First-principles data

| Compound | Space group | Method | Volume per atom [A^3/atom] |
|---|---|---|---|
| FePd₂Zn | P4/mmm | SevenNet-l3i5 (machine-learned potential) | 14 |
| MgZn₂Cd₃SeSTe₄ | Cm | GGA-PBEsol | 29 |
| Au₂In₂Bi | Cmc2₁ | PET-MAD-S 1.6 (machine-learned potential) | 24 |
| Mn₂Pt₁₀AsP | I4/mmm | SevenNet-l3i5 (machine-learned potential) | 16 |